DFT results

* Mo(CO)6 adsorbed on chlorinated monoclinic HfO2(-111), with 2.3 terminal Cl and 6.9 bridging Cl per nm², coverage 0.76 per nm², intact: HSE06-D3//r2SCAN+rVV10 (remark: not checked against measurements) E_slab+ads − E_slab − E_ads,free -0.61 eV
* H2 adsorbate on the Al/Ru-terminated RuAl(110) facet: RPBE//rev-vdW-DF2 (remark: the same calculation in rev-vdW-DF2 missed its lab check) chemisorption or physisorption energy (negative if bound) -0.56 eV
* atomic Cl adsorbed on hydroxylated wurtzite ZnO(0001), with 5.6 bridging OH per nm², coverage 0.92 per nm²: RPBE-D3//r2SCAN+rVV10 (remark: not checked against measurements; a self-trapped state could be lower; the gap nearly closes, so it's sensitive to the cell and method; the slab has an unscreened polarization field; a bond of the surface opens) E_slab+ads − E_slab − E_ads,free -2.33 eV, Ead referenced to 0.5 Cl2 -1.04 eV
* TiCl4 adsorbed on Cl-precovered (10.0 nm⁻²) Al-terminated Al3Ti(110), 1.4 nm² of surface per periodic cell: rev-vdW-DF2 (remark: this method missed its lab check on clean surfaces; the surface itself rearranges; an adsorbed state may be short-lived; the layer has a lower arrangement that the search missed; may include a further rebuilding of the surface) chemisorption or physisorption energy (negative if bound) -0.39 eV